Q: What does DFT-PBEsol give for a single Ru adatom on Ru(0001) with a 3:1 Ru:Zn mixed surface layer (remark: the added element's arrangement is assumed)?
A: The nearest Ru neighbor distance at the minimum-energy binding site is 2.35 Å, the Δz from the clean surface's topmost atom, at the most stable binding site is 1.38 Å, the Bader charge at the lowest-energy site is -0.07 e and the adatom spin moment magnitude (Hirshfeld) at the preferred adsorption site is 0.00 Bohr magnetons.